RbMg2BO3Br2 in R32, No. 155 by GGA-PBEsol → computed energy band gap 4.39 eV
Pb2ZnSnS4 in Pmm2 by SCAN+rVV10 → computed energy band gap 0.00 eV
SmNi2P2 in Fmmm, No. 69, +3% (001) biaxial strain, out-of-plane dimension fixed by HSE03 → computed energy band gap 0.00 eV
Pt5GeSi3 in Amm2, No. 38 by MS-B86bl → computed energy band gap 0.00 eV
InGeTe2 in R-3m, No. 166, +1% uniaxial strain parallel to [1-100] by optB88-vdW → computed energy band gap 0.00 eV
SrMg2InZn in I4mm, No. 107, same cell size and shape as SrMg2InSn by MS-B86bl → computed energy band gap 0.00 eV
SrCa2Sb2 in P-3m1, No. 164 by DFT-LDA → computed energy band gap 1.19 eV
rhombohedral barium titanate in R3m, No. 160, +2.4% (0001) biaxial strain, out-of-plane dimension fixed by r2SCAN meta-GGA → computed energy band gap 3.03 eV [measured: unstrained BaTiO3 (tetragonal, P4mm): band gap 3.26 eV (298 K)]
ordered SrSe0.5Te0.5 in R3m, No. 160 by r2SCAN meta-GGA → computed energy band gap 2.21 eV
Cu2CdSiSe4 in Pmn21, No. 31, +1% uniaxial strain parallel to [010] by HSE06 hybrid DFT → computed energy band gap 1.59 eV
ordered Cd0.75Hg0.25S0.5Se0.5 in R3m, No. 160, ε_biax = +3% in the (10-10) plane by r²SCANh → computed energy band gap 0.94 eV
macedonite (lead titanate) by QSGW → computed energy band gap 4.29 eV